## OsAl (space group Pm-3m), vacancy-mediated iridium diffusion, occupying the Al lattice site, associated with a missing Al atom
optB86b-vdW on r²SCAN geometries results
remark: the same calculation in r2SCAN missed its lab check; an upper bound
activation energy of diffusion at a fixed vacancy concentration: 3.22 eV

## dititanium nitride (space group P4$_{2}$/mnm), vacancy-mediated rhodium diffusion, occupying the Ti lattice site, associated with a missing Ti atom
RPBE on r²SCAN geometries results
remark: the same calculation in r2SCAN missed its lab check
activation energy of diffusion at a fixed vacancy concentration: 1.65 eV

## Ni$_{2}$Al$_{3}$ (space group P-3m1), vacancy-mediated sodium diffusion, occupying the Al lattice site, associated with a missing Al atom
r2SCAN results
remark: this method missed its lab check; an upper bound
activation energy of diffusion at a fixed vacancy concentration: 0.77 eV

## ruthenium monosilicide (space group Pm-3m), vacancy-mediated hafnium diffusion, occupying the Ru lattice site, associated with a missing Ru atom
optB86b-vdW on r²SCAN geometries results
remark: the same calculation in r2SCAN missed its lab check; may not be converged with the cell's size; an upper bound
activation energy of diffusion at a fixed vacancy concentration: 3.02 eV

## PtAl2 (space group Fm-3m), W migration by the vacancy mechanism, on Al's site, paired with a vacancy of Al
optB86b-vdW on r²SCAN geometries results
remark: the same calculation in r2SCAN missed its lab check
activation energy of diffusion at a fixed vacancy concentration: 1.53 eV

## iridium dioxide (space group P4$_{2}$/mnm), vacancy-mediated zinc diffusion, occupying the Ir lattice site, associated with a missing Ir atom
optB86b-vdW on r²SCAN geometries results
remark: the same calculation in r2SCAN missed its lab check; a structure wasn't relaxed in its final electronic state
activation energy of diffusion at a fixed vacancy concentration: 4.02 eV

## RuTi (space group Pm-3m), Ag migration by the vacancy mechanism, on Ru's site, paired with a vacancy of Ru
r2SCAN results
remark: this method missed its lab check; an upper bound
activation energy of diffusion at a fixed vacancy concentration: 3.90 eV

## TiTaN$_{2}$ (space group I4$_{1}$/amd), vacancy-mediated bismuth diffusion, alloy with ordered site occupancy, diffusing atom at a N lattice site, forming a pair with a missing N atom
PBEsol on r²SCAN geometries results
remark: the same calculation in r2SCAN missed its lab check
activation energy of diffusion at a fixed vacancy concentration: 1.55 eV

## TiSi2 (space group Fddd), Cd migration by the vacancy mechanism, on Si's site, paired with a vacancy of Si, axes a < b < c
PBEsol on r²SCAN geometries results
remark: the same calculation in r2SCAN missed its lab check
activation energy of diffusion at a fixed vacancy concentration: 0.54 eV

## molybdenum disilicide (space group I4/mmm), vacancy-mediated iridium diffusion, begun from Ir on an Si site and an Si vacancy, lowest pair configuration with Ir relocated to an Mo site
PBEsol on r²SCAN geometries results
remark: the same calculation in r2SCAN missed its lab check; may not be converged with the cell's size; an upper bound
activation energy of diffusion at a fixed vacancy concentration: 0.10 eV

## HfC (space group Fm-3m), Ga migration by the vacancy mechanism, on Hf's site, paired with a vacancy of Hf
optB86b-vdW on r²SCAN geometries results
remark: the same calculation in r2SCAN missed its lab check; a lower resting form isn't counted; a lower path may be missing
activation energy of diffusion at a fixed vacancy concentration: 2.84 eV

## Ti2AlC (space group P63/mmc), Ga migration by the vacancy mechanism, on Al's site, paired with a vacancy of Al
PBEsol on r²SCAN geometries results
remark: the same calculation in r2SCAN missed its lab check
activation energy of diffusion at a fixed vacancy concentration: 0.81 eV

## tantalum mononitride (space group P-62m), vacancy-mediated gold diffusion, occupying the Ta lattice site, associated with a missing Ta atom
RPBE on r²SCAN geometries results
remark: the same calculation in r2SCAN missed its lab check; may not be converged with the cell's size
activation energy of diffusion at a fixed vacancy concentration: 3.66 eV

## tantalum hemicarbide (space group P-3m1), vacancy-mediated vanadium diffusion, occupying the Ta lattice site, associated with a missing Ta atom
PBEsol on r²SCAN geometries results
remark: the same calculation in r2SCAN missed its lab check
activation energy of diffusion at a fixed vacancy concentration: 3.16 eV

## NbSi2 (space group P6222), Mo migration by the vacancy mechanism, on Nb's site, paired with a vacancy of Nb
PBEsol on r²SCAN geometries results
remark: the same calculation in r2SCAN missed its lab check; an upper bound
activation energy of diffusion at a fixed vacancy concentration: 4.97 eV

## Ru$_{2}$Al$_{3}$ (space group I4/mmm), vacancy-mediated palladium diffusion, begun from Pd on an Al site and an Al vacancy, lowest pair configuration with Pd relocated to an Ru site
r2SCAN results
remark: this method missed its lab check; an upper bound
activation energy of diffusion at a fixed vacancy concentration: 0.86 eV

## IrAl (space group Pm-3m), vacancy-mediated silicon diffusion, occupying the Al lattice site, associated with a missing Al atom
RPBE on r²SCAN geometries results
remark: the same calculation in r2SCAN missed its lab check; an upper bound
activation energy of diffusion at a fixed vacancy concentration: 1.98 eV